Compound & Symmetry & Theory & Density of states at the Fermi energy [per eV per atom] \\
\hline
tetragonal SrY$_{4}$Pd$_{5}$ & P4/mmm, tetragonal & r2SCAN & 0.57 \\
Ni2CoGe & P4/mmm & r2SCAN & 0.40 \\
monoclinic BaFeN$_{3}$ & C2/m, monoclinic & r2SCAN & 0.19 \\
MgHf3N4 & Pm-3m & r2SCAN & 0.14 \\
rhombohedral Y$_{8}$Sn$_{3}$Te$_{4}$Se & R$\bar{3}$m, rhombohedral & r²SCAN+rVV10 & 0.25 \\
SrScGa2Al2 & P-3m1 & r2SCAN & 0.52 \\
monoclinic TiV$_{6}$Mn$_{2}$ & C2/m, monoclinic & r2SCAN & 0.92 \\
tetragonal La$_{4}$In$_{3}$Sn & I4/mmm, tetragonal & r2SCAN & 0.45 \\
orthorhombic La$_{2}$Ga$_{3}$ & Cmcm, orthorhombic & r2SCAN & 0.47 \\
tetragonal MgZr$_{2}$Zn$_{3}$ & P4/mmm, tetragonal & r2SCAN & 0.58 \\
Cs3Rb2US6 & C2/m & r²SCAN+rVV10 & 0.81 \\
trigonal Zr$_{5}$Te$_{6}$ & P$\bar{3}$m1, trigonal & r²SCAN+rVV10 & 0.48 \\